DFT results

According to N12-SX, the (100) surface of Rb2HgGeSe4 [I-4] (11.6 Å film) has an electron affinity of 3.42 eV.

According to r²SCAN, the (11-20) surface of PbSnSe2 [R-3m] (4.3 Å film) has an electron affinity of 3.32 eV.

According to rev-vdW-DF2, the (11-20) surface of CsHgTlCl6 [P312] (13.7 Å film) has an electron affinity of 5.12 eV.

According to HSE06, a neutral silicon-on-tellurium antisite in a sheet of YSiTe3 (40-atom cell) has an electron affinity of 4.65 eV.

At the HSE06 level, the (100) surface of Rb2MgCl2I2 [I4/mmm] (7.6 Å film) shows an electron affinity of 1.88 eV.

At the PBEsol level, the (100) facet of RaAg2SnSe4 [I222, orthorhombic] (10.5 Å film) (remark: doubtful: the cells may differ in a second way, such as a distortion that only some of them made, so their differences needn't come from the stated change) shows an electron affinity of 4.28 eV.

At the WC level, the (001) surface of BeP2 [C2/c] (11.2 Å film) shows an electron affinity of 3.88 eV.

At the sX-LDA level, the (010) facet of Ga2Al3AsSb4 [Cm, monoclinic] (8.6 Å film) shows an electron affinity of 4.18 eV.